First-principles data

Calculations on gaseous Fe(allyl)2⁻ (quartet, anion of: bis(allyl)iron) with B2GP-PLYP-D3(BJ)//ωB97X-D3(BJ) (remark: a ground state's spin is unsure) yield an electronic energy of the doublet relative to the quartet of -0.04 eV.
With B2GP-PLYP-D3(BJ)//ωB97X-D3(BJ), we obtain for gaseous RuCl(CO) (name: carbonylchlororuthenium) (remark: a ground state's spin is unsure) an electronic energy of the doublet relative to the quartet of 0.18 eV.
Calculations on gaseous MoS2⁻ (quartet, anion of: molybdenum disulfide) with B2GP-PLYP-D3(BJ)//ωB97X-D3(BJ) (remark: the doublet is spin-contaminated, so the true gap may differ much) yield an electronic energy of the doublet relative to the quartet of 0.50 eV.
Calculations on gaseous RuOCl (name: chlorooxoruthenium) with r2SCAN-D4//ωB97X-D3(BJ) (remark: a ground state's spin is unsure) yield an electronic energy of the doublet relative to the quartet of 0.21 eV.
With ωB97M-V//ωB97X-D3(BJ), we obtain for gaseous Re(OH)2 (name: dihydroxorhenium) (remark: a ground state's spin is unsure) an electronic energy of the doublet relative to the quartet of 0.10 eV and an electronic energy of the sextet relative to the quartet of 0.41 eV.
Calculations on gaseous Mo(NtBu)Br2⁻ (quartet, anion of: dibromo(tert-butylimido)molybdenum) with r2SCAN-D4//ωB97X-D3(BJ) (remark: a ground state's spin is unsure) yield an electronic energy of the doublet relative to the quartet of 0.11 eV.
With PBE0-D3(BJ)//ωB97X-D3(BJ), we obtain for gaseous Mo(O)HCl⁺ (quartet, rearranged, cation of: chlorohydridooxomolybdenum) an electronic energy of the doublet relative to the quartet of 0.55 eV.
Calculations on gaseous MnBr(CO)2⁻ (quartet, anion of: bromodicarbonylmanganese) with ωB97M-V//ωB97X-D3(BJ) (remark: the doublet is spin-contaminated, so the true gap may differ much; a ground state's spin is unsure; spin-contaminated) yield an electronic energy of the doublet relative to the quartet of 0.37 eV.